With HSE06, we obtain for the Bi–N complex (Bi_Si–N_i) in Si (ground-state configuration in each charge state) a (+/2+) CTL above the VBM of 0.17 eV, a rate of change with pressure of ET − EV for the (+2/+1) level of -2 meV/GPa and a linear pressure coefficient of E_CBM − ε(+2/+1) of -15 meV/GPa.
Calculations on Mn diffusion by exchange with a vacancy in ZrC (space group Fm-3m) (substitutional on the C site, paired with V_C) with PBEsol on r2SCAN geometries (remark: not checked against measurements; a lower path may be missing; activation energies built on it missed their lab check) yield an activation energy for migration in three dimensions of 2.04 eV and a highest saddle-point energy for solute jumps, relative to the most stable solute–vacancy pair of 2.04 eV.
Calculations on Si2H6 on the Ir(211) surface at a hexafluoroacetylacetonate precoverage of 1.6 nm⁻² (1.82 nm² cell, hfac: hexafluoroacetylacetonate) with optB88-vdW//rev-vdW-DF2 (remark: the same calculation in rev-vdW-DF2 missed its lab check on clean surfaces; it may split as it lands) yield a ΔE_ads (negative for stable adsorption) of -0.60 eV.
Calculations on Ni at the Σ13 (431)[-111] symmetric tilt grain boundary in bcc Mo (one solute atom per 1.01 nm²) with r2SCAN (remark: only its sign was checked against measurements) yield a free-surface minus interface segregation energy per solute atom (Rice-Wang, negative = embrittling), with the most stable site on either fracture surface of -0.20 eV and a solute-induced change in work of separation, with the solute at its most stable site on either fracture surface of -0.03 J m-2.
Calculations on a W interstitial defect (W_i) in GaAs (charge +3, spin 3/2, about Td symmetry, nucleus: Ga with 4 As at 2.44 to 2.47 Å, 6.23 Å from the atom with the most spin, mean of 12 alike) with PBEsol on HSE06 geometries yield an integrated spin magnetization in the atom's Voronoi volume of 0.003 electrons.
Calculations on the vapor-phase ligand metathesis of GeH3Cl with AlH3 giving GeH4 and AlH2Cl with ωB97X-D3(BJ) yield a ΔS‡(298 K, 1 bar) relative to separated reactants on the singlet surface of -132.6 J/(mol K) and a ZPE correction to the singlet barrier height measured from the isolated reactants of 8.7 kJ/mol.
With r2SCAN, we obtain for an Au interstitial defect (Au_i) in GaN (net charge +1 e) (remark: such values missed their lab check, which had only other elements) a Ga 2p initial-state CLS (binding-energy scale, perfect-crystal reference) of one atom at a distance of 1.2 Å from the defect centre of 1.52 eV, a Ga 2p initial-state CLS (binding-energy scale, perfect-crystal reference) of one atom at a distance of 3.1 Å from the defect centre of 0.49 eV, a mean initial-state Ga 2p binding energy shift of 2 atoms at 3.2 Å from the defect centre, relative to the pristine crystal of 0.39 eV, a Ga 2p initial-state CLS (binding-energy scale, perfect-crystal reference) of one atom at a distance of 3.3 Å from the defect centre of 0.39 eV, a mean initial-state Ga 2p binding energy shift of 2 atoms at 3.4 Å from the defect centre, relative to the pristine crystal of 0.80 eV and a Ga 2p initial-state CLS (binding-energy scale, perfect-crystal reference) of one atom at a distance of 3.6 Å from the defect centre of 0.64 eV.
Calculations on an F atom (bonded to Xe; accepting an H bond from O) of intact adsorbed XeF2 on hydroxylated anatase TiO2(001), with 4.7 terminal OH per nm² (coverage 0.78 per nm²) with r2SCAN ΔSCF on r2SCAN+rVV10 geometries (remark: not checked against measurements; the real surface's full reconstruction is left out; at best metastable, as a reacted form is lower) yield an initial-state term of ΔEB(F 1s) relative to F attached to Xe in XeF2 gas of 0.96 eV.
Calculations on SiH(CH3)3(ads) → Si(CH3)3(ads) + H(ads) on Ru(0001) at a F precoverage of 11.8 nm⁻² (lateral cell area: 1.02 nm²) with r2SCAN+rVV10//rev-vdW-DF2 (remark: the same calculation in rev-vdW-DF2 missed its lab check on clean surfaces' barriers; the barrier may be too high, as the path starts above the reactants' lowest state) yield a reaction barrier measured from the adsorbed reactant of 0.89 eV.
With r2SCAN+rVV10, we obtain for the band of the O-H stretch of hydrogen-bonded OH bonded to Si (mixed with the O-H stretch of hydrogen-bonded OH bonded to Hf and Si; one mode per cell) at the reacting site after the step O-HfI3* + H2O → O-HfI2(OH)* + HI (earlier: HfI4 binds at O-H and loses I as HI) on α-cristobalite SiO2(101) with 4.9 single silanols per nm² (1.6 nm² cell) (remark: not checked against measurements; the product may have lower forms) an out-of-plane IR intensity per cell of 150 km/mol.
With r2SCAN+rVV10, we obtain for the band of the C-C stretch of CH bonded to two C and Hf (mixed with the bend of CH bonded to two C and Hf; the higher in wavenumber of 2 such; 4 modes per cell) at the reacting site after the step O-H* + HfCp2Cl2 → O-Hf(C5H5)2Cl* + HCl on (-111) facet of monoclinic HfO2 hydroxylated to 2.3 terminal and 2.3 bridging OH sites per nm² (A_cell = 1.3 nm²) (remark: not checked against measurements; the product may have lower forms) an out-of-plane IR intensity per cell of 0.5 km/mol.
With r2SCAN+rVV10//rev-vdW-DF2, we obtain for AlH(CH3)2 adsorbed on Al-terminated Al3Ta(110) precovered with 7.2 Br per nm² (1.4 nm² cell) (remark: the same calculation in rev-vdW-DF2 missed its lab check on clean surfaces; the surface itself rearranges; the layer rearranges into a lower form than its reference; may include a further rebuilding of the surface) a ΔE_ads (negative for stable adsorption) of -1.16 eV.
Calculations on N at the Se position (NSe) in 2H-WSe2 (space group P63/mmc) (2H polytype, at the measured lattice, charge -1, C3v symmetry, local vibrational mode: the highest of 3, 2-fold degenerate) with PBEsol yield a harmonic wavenumber of 573 cm⁻¹.
With PBEsol ΔSCF on r2SCAN+rVV10 geometries, we obtain for a C atom (in a molecule with no bond to the surface; bonded to H, 2 C and Ru; one of 4 alike) of intact adsorbed tricarbonyl(1,3-cyclohexadiene)ruthenium on hydroxylated α-Al2O3(0001) (15.3 bridging OH/nm²) (adsorption density 0.73 nm⁻²) (remark: not checked against measurements) a core-level C 1s binding-energy shift (relative to C bonded to H, 2 C and Ru in gaseous Ru(chd)(CO)3, a mean over 4 such atoms) of -1.26 eV.
With DD-PBE0 on HSE06 geometries, we obtain for the C–N complex (CSi–NC) in 4H-SiC (4H host, C-sublattice h site and Si-sublattice k site, 0 charge state, spin-1/2, near-Cs symmetry) a total carbon spin population of 0.72 electrons, a total nitrogen spin population of 0.02 electrons and a total silicon spin population of 0.25 electrons.
Calculations on Re at the Zr position (ReZr) in zircon (ZrSiO4) with HSE06 yield a nearest-neighbor Re-O distance (charge state -3) of 2.06 Å and an off-centre displacement of the Re atom at charge -3 of 0.76 Å.
Calculations on the gas-phase reaction of (η5-C5H5)Ni(NO) with N2H4 to form Ni(NH2NH)(NO) and C5H6 with ωB97X-D3(BJ) (remark: spin-contaminated) yield a length of the newly formed Ni–N bond in the first product of 1.79 Å, a Mayer bond order (MBO) of the newly formed Ni–N bond in the first product of 1.12 and a q_Hirshfeld(Ni) in product 1 of 0.23 e.
With LAK on r2SCAN geometries, we obtain for an H on metal at an O vacancy holding two H (charge +2) in a-In–Ga–Zn–O with cation ratio In:Ga:Zn = 1:3:2 (remark: such values missed their lab check, which had only other elements; a learned potential made the glass; some sites include a lasting rearrangement of the glass) an arithmetic mean of the ²H C_Q magnitudes at 8 sites of 0.068 MHz, a ²H C_Q magnitude (min. of 8 sites) of 0.032 MHz, an upper end of the range of ²H C_Q magnitudes at 8 sites of 0.108 MHz and a SD (1σ) of abs(C_Q) for ²H over 8 sites of 0.025 MHz.
Calculations on V substituted at the W position in non-crystalline W2C (averaged over sites) with PBEsol on r2SCAN geometries (remark: not checked against measurements; a learned potential made the glass; sites were chosen for an easy hop of the host's atom) yield a binding energy with an adjacent tungsten vacancy, positive when binding is favorable of -0.18 eV, a migration barrier into a neighboring W vacancy of 0.71 eV and a vacancy-hop activation energy relative to W self-diffusion (migration barrier difference minus binding energy) of 0.11 eV.
With transition-state theory with Eckart tunneling on r2SCAN-D4//ωB97X-D3(BJ), we obtain for the addition reaction OsO4 + HBr → OsO3(OH)Br in the gas phase (remark: not checked against measurements; may be far slower at low pressure) a log10(k∞/cm³ molecule⁻¹ s⁻¹) at 100 °C of -21.2, a log10(k∞/cm³ molecule⁻¹ s⁻¹) at 200 °C of -19.4, a log10(k∞/cm³ molecule⁻¹ s⁻¹) at 300 °C of -18.2 and a log10(k∞/cm³ molecule⁻¹ s⁻¹) at 400 °C of -17.3.
Calculations on Pd2Si (space group P-62m) (Fe2P structure, under uniaxial tensile stress along [0001]) with r2SCAN (remark: past the first instability in r2SCAN) yield a frequency of the softest non-translational phonon mode in a small supercell under 12.5% tensile strain (negative values denote imaginary modes) of -0.45 THz, a frequency of the softest non-translational phonon mode in a small supercell under 15% tensile strain (negative values denote imaginary modes) of -2.05 THz, a frequency of the softest non-translational phonon mode in a small supercell under 22.5% tensile strain (negative values denote imaginary modes) of -3.88 THz and a frequency of the softest non-translational phonon mode in a small supercell under 35% tensile strain (negative values denote imaginary modes) of -5.37 THz.
With LDA, we obtain for rutile-type TiO2 with 1 Sc and 1 V substituted on the Ti sublattice per 16-formula-unit cell (lowest-energy arrangement identified, zero stress, space group Cm (No. 8), axes of the ideal rutile cell with a ≤ b) (remark: the same calculation in PBEsol on the r2SCAN+rVV10 structure missed its lab check) an electronic dielectric constant along a of 7.31, a clamped-ion permittivity along the b axis of 7.31 and a c-axis electronic dielectric constant of 8.61.
With r2SCAN on HSE06 geometries, we obtain for the O–Zr complex (ON–ZrAl) in AlN (charge -1, spin 1/2, about Cs symmetry, nucleus: Al with 4 N at 1.88 to 1.90 Å, 5.32 Å from the atom with the most spin, mean of 2 alike) an e²qQ/h of ²⁷Al of 1.61 MHz and an integrated spin magnetization in the atom's Voronoi volume of 0.005 electrons.
Calculations on WOF4* → WF4* + O* on Cl-precovered, Si-terminated tetragonal WSi2(112) (6.4 Cl/nm²) (lateral cell area: 1.24 nm²) with harmonic transition-state theory on rev-vdW-DF2 (remark: this method missed its lab check on clean surfaces' barriers; the layer has a lower arrangement that the search missed; the saddle has no imaginary mode on a rigid slab; the surface itself rearranges; may include a further rebuilding of the surface; may be too fast, as any rise to the separated fragments isn't counted) yield a log10 of the reactive sticking coefficient at 300 °C, neglecting site blocking by the layer of -17.3.
With r2SCAN+rVV10, we obtain for the reaction Si-O + CH3OH → Si-OCH3 + H-O of one molecule with one Si-O bond in a-SiOCN containing 11 at.% H (Si40O40N18C10H14 cell) (single typical site: bond length 1.6 Å, Si under attack with 3 O and 1 C neighbors, departing O with 2 Si neighbors and a bond angle of 120°) (remark: the glass is a bond-switching model) a calculated supercell bandgap at the Γ point prior to insertion of the molecule of 4.68 eV and a calculated HOMO–LUMO gap of the reactant-complex cell at Γ of 4.62 eV.
Calculations on a surface Ge atom (bonded to 3 Ge, and to N of the adsorbate; 0.7 Å below the adsorbate-free surface's top heavy atom) beside intact adsorbed N2H4 on p(2×2) asymmetric-dimer reconstruction of clean Ge(100) (adsorption density 0.78 nm⁻²) with HSE06 ΔSCF on r2SCAN+rVV10 geometries (remark: a 3p hole stands in for the 3d one) yield an EB(Ge 3d5/2) (adsorbate-free surface E_vac = 0, calibrated to one experimental line) of 34.23 eV and a Ge 3d5/2 binding energy shift relative to the substrate peak of 0.41 eV.
With r2SCAN-D4/SMD//B3LYP-D4, we obtain for hydrolytic cleavage of the silicon–oxygen bond of the SiO2 model compound Si(OH)F2-OSiH3 by H2O in an aqueous medium (with 1 more explicit water, in pure H2O, adduct-forming associative path) (remark: this method missed its lab check) a ΔGRC relative to isolated reactants (T = 25 °C) of 3.6 kJ/mol, a relative Gibbs energy of TS1 (Si-O formation, 25 °C, separated reactants taken as zero) of 25.5 kJ/mol, a Gibbs energy change from the separated reactants to the first intermediate (adduct) at 25 °C of 22.9 kJ/mol, a Gibbs free energy change from the isolated reactants to the second transition state (hydrogen transfer) at 25 °C of 57.5 kJ/mol, a Gibbs free energy of the second intermediate (adduct) relative to the separated reactants at 25 °C of 47.2 kJ/mol and a Gibbs energy of the third reaction intermediate (adduct) minus the summed Gibbs energies of the individual reactants at 25 °C of 38.4 kJ/mol.
With optB88-vdW//rev-vdW-DF2, we obtain for AlHBr2 adsorbed on Al-terminated D023-ZrAl3(110) (remark: the same calculation in rev-vdW-DF2 missed its lab check on binding energies) a G_ads (harmonic), 10 Pa, 200 °C of -0.96 eV, a G_ads (harmonic), 10 Pa, 300 °C of -0.69 eV and a G_ads (harmonic), 10 Pa, 400 °C of -0.43 eV.
With DD-PBE0 on HSE06 geometries, we obtain for the Zr–O complex (Zr_In–O_i) in bixbyite In2O3 (space group Ia-3) (charge 0, spin 1/2, on the In site with 6 O at a mean 2.19 Å, about C1 symmetry, nucleus: Zr with 7 O at 2.01 to 2.23 Å, part of the defect, 2.01 Å from the atom with the most spin) (remark: this charge is never the stable one; the isotropic part is numerically unsure by about 3 MHz; the isotropic part lacks core polarization) an isotropic ⁹¹Zr HFCC of 11.7 MHz.
Calculations on Co at the In position (CoIn) in InAs (charge state -1, 3 unpaired electrons, free-carrier scattering neglected, defect concentration 1 × 10²⁰ cm⁻³) with PBEsol (partly with r2SCAN force constants) + T-matrix and Boltzmann transport (remark: the same calculation in r2SCAN missed its lab check on dopants that give free carriers; the defect's scattering is probably a little low; leaves out scattering by the defect's spin or reorientation; the host's gap nearly or wholly closes in this functional) yield a relative decrease in lattice thermal conductivity κL at 300 K of 25 % and an increase in thermal resistivity at 300 K of 16 m K/kW.
Calculations on Be diffusion by exchange with a vacancy in HfN (space group Fm-3m) (substitutional on the Hf site, paired with V_Hf) with r2SCAN (remark: not checked against measurements; activation energies built on it missed their lab check) yield an activation energy for migration in three dimensions of 3.54 eV and a highest saddle-point energy for solute jumps, relative to the most stable solute–vacancy pair of 0.80 eV.
Calculations on a Ga atom (bonded to 5 O at 1.88 to 2.02 Å) (the higher in coupling of 2 such) in amorphous In-Ga oxide (In:Ga = 1:2) (defect-free, quenched sample 5) with r2SCAN (remark: such values missed their lab check; a learned potential made the glass) yield a ⁷¹Ga QCC (C_Q) of 15.7 MHz and an electric field gradient asymmetry parameter of 0.45.